{"formula": "Ni16Ge15Te", "sg": "Amm2", "case": "dilute Te solute", "xc": "r2SCAN", "heat of solution of the dopant [eV]": 0.28, "heat of solution of the dopant at saturation [eV]": 0.41, "change of volume by one atom of the dopant [Å³]": 7.8, "binding energy of the dopant with a vacancy [eV]": 0.36}
{"formula": "monoclinic V15OsB16", "sg": "Pm, monoclinic", "case": "dilute-limit Os incorporation", "xc": "r2SCAN", "heat of solution of the dopant [eV]": 0.28, "heat of solution of the dopant at saturation [eV]": 0.28, "change of volume by one atom of the dopant [Å³]": 1.1, "binding energy of the dopant with a vacancy [eV]": 0.96}
{"formula": "cubic NiRu15Si16", "sg": "Fm-3m, cubic", "case": "dilute-limit Ni incorporation", "xc": "r2SCAN", "remark": "with the Ni on Si", "heat of solution of the dopant [eV]": -0.53, "heat of solution of the dopant at saturation [eV]": -0.25, "change of volume by one atom of the dopant [Å³]": -1.3}
{"formula": "tetragonal Y16PtSi11", "sg": "P-4, tetragonal", "case": "dilute-limit Pt incorporation", "xc": "r2SCAN", "heat of solution of the dopant [eV]": -1.50, "heat of solution of the dopant at saturation [eV]": 0.77, "change of volume by one atom of the dopant [Å³]": -1.3}
{"formula": "triclinic Ta48MnSi15", "sg": "P1, triclinic", "case": "dilute-limit Mn incorporation", "xc": "r2SCAN", "remark": "with the Mn on Ta", "heat of solution of the dopant [eV]": 0.72, "heat of solution of the dopant at saturation [eV]": 0.89, "change of volume by one atom of the dopant [Å³]": -3.1, "binding energy of the dopant with a vacancy [eV]": 0.38}
{"formula": "Ta35WN18", "sg": "Cm", "case": "dilute W solute", "xc": "r2SCAN", "heat of solution of the dopant [eV]": 1.04, "heat of solution of the dopant at saturation [eV]": 1.04, "change of volume by one atom of the dopant [Å³]": -1.7, "binding energy of the dopant with a vacancy [eV]": 0.48}
{"formula": "monoclinic MnTa35N18", "sg": "Cm, monoclinic", "case": "dilute-limit Mn incorporation", "xc": "r2SCAN", "heat of solution of the dopant [eV]": 0.90, "heat of solution of the dopant at saturation [eV]": 0.92, "change of volume by one atom of the dopant [Å³]": -1.8, "binding energy of the dopant with a vacancy [eV]": 0.44}
{"formula": "hexagonal Mg35Ir", "sg": "P-6m2, hexagonal", "case": "dilute-limit Ir incorporation", "xc": "r2SCAN", "heat of solution of the dopant [eV]": -0.77, "heat of solution of the dopant at saturation [eV]": 0.89, "change of volume by one atom of the dopant [Å³]": -29.8}